Computed values

YCo2Ge2 (I4/mmm, tetragonal), Ni-for-Co substitution, on 1 of 10 sublattice sites; LAK; density of states N(E) averaged over approximately EF ± 0.4 eV: 0.525 states/eV per atom; spin polarization around the Fermi energy: -19.55 %; net spin magnetic moment per cell: 12 μB; largest local spin magnetic moment μ_spin: 1.517 μB
In4P3N (P-43m); DFT (LDA) (remark: doubtful); density of states N(E) averaged over approximately EF ± 0.4 eV: 0.073 states/eV per atom
LiMgPdSn-type VFeCoAl, neutral Co monovacancy, 32 atoms per supercell; DFT-r2SCAN (remark: doubtful); density of states N(E) averaged over approximately EF ± 0.4 eV: 0.470 states/eV per atom; spin polarization around the Fermi energy: 47.06 %; net spin magnetic moment per cell: 4.99 μB; largest local spin magnetic moment μ_spin: 1.515 μB
Nb6CN2 (P-3m1, trigonal), neutral N monovacancy, 36 atoms per supercell; DFT-r2SCAN; density of states N(E) averaged over approximately EF ± 0.4 eV: 0.506 states/eV per atom
Zr3Co2Ni2Si5 (Pmm2, orthorhombic); DFT-r2SCAN; density of states N(E) averaged over approximately EF ± 0.4 eV: 0.352 states/eV per atom
W2Ga5 (P4/mbm, tetragonal); DFT-PBEsol; density of states N(E) averaged over approximately EF ± 0.4 eV: 0.414 states/eV per atom
W2Ge3 (I4/mmm, tetragonal), neutral Ge monovacancy (14-fold site), 25 atoms per supercell; PW91; density of states N(E) averaged over approximately EF ± 0.4 eV: 0.579 states/eV per atom
NbMoWReS8 (Pmm2, orthorhombic); LDA+SOC; density of states N(E) averaged over approximately EF ± 0.4 eV: 0.396 states/eV per atom
Nb2CN (P4/mmm, tetragonal); DFT-r2SCAN; density of states N(E) averaged over approximately EF ± 0.4 eV: 0.433 states/eV per atom
PtPdSi2 (Pmn21, orthorhombic); DFT-PBE; density of states N(E) averaged over approximately EF ± 0.4 eV: 0.254 states/eV per atom
Ti3Al5 (Pmmm), neutral Ti-on-Al antisite (site 1 of 4), 32-atom cell; DFT-PBEsol; density of states N(E) averaged over approximately EF ± 0.4 eV: 0.664 states/eV per atom
NiCuAl5 (R3m, rhombohedral), neutral Ni on the Cu site, 28 atoms per supercell; DFT-PBE; density of states N(E) averaged over approximately EF ± 0.4 eV: 0.401 states/eV per atom